Co2P2O7·2H2O (P21/c) / r²SCAN+U / cell volume per atom 9.6 Å³/atom
Fr2NaMnAs2 (Ibam) / r²SCAN+rVV10 / average Bader volume per Fr atom 43.3 Å³ / average Bader volume per Na atom 9.9 Å³ / average Bader volume per Mn atom 15.1 Å³ / average Bader volume per As atom 40.1 Å³
C8H11ClCoN3O5P (C2/m) / r²SCAN+rVV10 shifted to the HSE06 gap / index of refraction at 589 nm for light polarized 25° from the c-axis 1.51 / refractive index along the b axis at 589 nm 1.73 / refractive index for 589 nm light polarised at an angle of 15° to the a-axis 1.82
tetragonal hafnium titanate (I4$_1$md) / GW (G0W0 from r²SCAN) / computed direct gap E$_g$^dir 4.33 eV / renormalisation factor Z at the valence-band maximum 0.74 / quasiparticle weight at the conduction band minimum 0.74 / computed E$_g$^SOC 4.14 eV / computed min. direct gap (incl. SOC) 4.32 eV [experiment: HfTiO4 (orthorhombic, Pbcn): optical gap = 3.42 eV (film, as deposited, indirect allowed transition, XPS Hf:Ti 0.48:0.52, optical absorption)]
C22H38Cl2O8P2Pt (P-1) / r²SCAN+rVV10 / avg. Bader charge (Pt) 0.23 e / avg. Bader charge (H) 0.04 e / avg. Bader charge (C) 0.21 e / avg. Bader charge (P) 1.91 e / avg. Bader charge (O) -1.16 e / avg. Bader charge (Cl) -0.51 e
KMnTiS3 (P-1) / r2SCAN / formation energy from the elements -1.43 eV/atom
monoclinic La$_6$GeAs$_3$S$_2$ (C2/m) / r²SCAN+rVV10 / S 3p partial density of states at the Fermi level per eV per S atom 0.031
cubic Ba$_2$BiPtO$_6$ (Fm$\bar{3}$m) / r2SCAN / 5d orbital population per Pt atom (occupied states) 7.6 / barycentre of the filled part of the Pt 5d band referenced to the Fermi energy -3.64 eV / 2p orbital population per O atom (occupied states) 5.1 / barycentre of the filled part of the O 2p band referenced to the Fermi energy -2.73 eV